* Sn2Cd2AsSb3 [C2], Bi substituting for Cd, 1 of 8 replaced: DFT (PBEsol) (remark: doubtful: it includes the strain energy of another functional's geometry) substitution energy 1.06 eV
* CdHgSTe [I212121]: hybrid DFT (HSE06) computed widest gap in the density of states around E_F 0.660 eV, computed electronic gap between occupied and empty levels 0.660 eV
* AgBC4PN3 [R3m]: MVS directionally averaged hole effective mass (harmonic mean) 2.143 m_0
* 1T-PtSe2 [P-3m1], Sc substituting for Pt, 1 in 9: r²SCAN+rVV10 density of states within about 0.4 eV of the Fermi energy 0.217 states/eV per atom
* Hg3BeTe4 [I-42m]: hybrid DFT (HSE06) length of lattice vector a 6.324 angstrom, cell parameter along the c axis 12.59 angstrom, mass density 7.393 g/cm³, mean nearest-neighbour distance 2.602 angstrom, separation of the closest pair of atoms 2.460 angstrom
* KLaS2 [R-3m], (11-20) surface, 12.7 Å film: r²SCAN+D3(BJ) specific surface energy 0.86 J/m2
* Au5MgSr (100) surface [I-4m2], 14.3 Å thick film: DFT (PBEsol) work function 4.46 eV
* AlIn5P6 [Pmm2], neutral P vacancy (site 3 of 4), 24-site supercell, all Δμ = 0 relative to the elemental phases: r²SCAN+D4 (remark: doubtful: it includes the strain energy of another functional's geometry) formation energy 2.93 eV
* Ni3CuSr2P4 [P-4m2]: DFT (r2SCAN) length of lattice vector a 4.084 angstrom, cell parameter along the c axis 9.430 angstrom
* PtRhY [C2/m], Ag substituting for Rh, 1 of 12 replaced: DFT (PBEsol) density of states within about 0.4 eV of the Fermi energy 0.743 states/eV per atom
* MgLa3Y2 [P4/mmm], (110) surface, 10.3 Å film: BLYP density of states within about 0.2 eV of the Fermi energy 1.519 states/eV per atom
* PtNi12Sb3 [P4/mmm], Co substituting for Ni (site 5 of 5), 8.33% Co: DFT (r2SCAN) (remark: doubtful: the cells may be in different spin or electronic states, so their differences needn't come from the stated change) density of states within about 0.4 eV of the Fermi energy 0.882 states/eV per atom
* CuNiZr2 (010) surface [P21/m], 8.3 Å thick film: PET-OMat-S (machine-learned potential) specific surface energy 1.74 J/m2
* Hf3Zr2VN6 [P4mm], neutral N vacancy (site 4 of 6), 48-atom cell: r²SCAN+rVV10 (remark: not the ground state) density of states within about 0.4 eV of the Fermi energy 0.344 states/eV per atom, spin polarization around the Fermi energy 16.79 %, largest single-site spin moment (m_max) 1.940 μB
* Au2AgZn [P4/mmm], (110) surface, 6.3 Å film: r²SCAN+SOC (remark: doubtful) density of states within about 0.2 eV of the Fermi energy 0.261 states/eV per atom
* scheelite-type scandium vanadate, Pt substituting for vanadium, 1 of 4 replaced: optB88-vdW (remark: doubtful: it includes the strain energy of another functional's geometry) substitution energy 8.54 eV
* Zr3Hf2Se7Te3 [P1]: rev-vdW-DF2 density of states within about 0.4 eV of the Fermi energy 0.203 states/eV per atom
* IrNiCuAl [F-43m], (110) surface, 8.2 Å film: HISS work function 4.91 eV
* Zn3Cd4S7 [Imm2]: hybrid DFT (HSE06) length of lattice vector a 4.002 angstrom, unit-cell edge length b 4.002 angstrom, cell parameter along the c axis 40.19 angstrom
* Ge3Te4 [R-3m]: r²SCAN+rVV10+SOC density of states within about 0.4 eV of the Fermi energy 0.477 states/eV per atom
* Au8Cr (100) surface [I4/mmm], 8.6 Å thick film: DFT (PBEsol) specific surface energy 1.25 J/m2
* Pt3U (0001) surface [P63/mmc], 9.9 Å thick film: rVV10 specific surface energy 1.59 J/m2
* NbHf4S10 [C2/m]: r²SCAN+D3(BJ)-ATM density of states within about 0.4 eV of the Fermi energy 0.267 states/eV per atom
* L21 AlFeCo2, Pt substituting for Co, 1 of 16 replaced: BEEF-vdW net spin magnetization integrated over the cell 40.65 μB, largest single-site spin moment (m_max) 2.797 μB